r2SCAN run on melt-quenched amorphous InGaZnO4 (quench rate 270 K/ps), O atom (bonded to 3 In and 1 Zn; 3.00 Å from the defect) at interstitial H (charge -1; as a hydroxyl; nearest metals In at 2.5 Å, In at 2.5 Å, In at 2.8 Å, Zn at 2.8 Å and In at 3.0 Å) (remark: not checked against measurements; a learned potential made the glass; metals trap two of the electrons, and in HSE06 such forms are almost never as stable as charge +1; without the cell's charged background, about 0.2 eV higher per unit of positive charge; with the core hole its sign may differ) finished: initial-state O 1s core-level binding energy shift relative to the O average in the defect-free film = -0.01 eV, initial-state O 1s core-level shift (CLS) from the same atom's binding energy in the pristine structure = -0.66 eV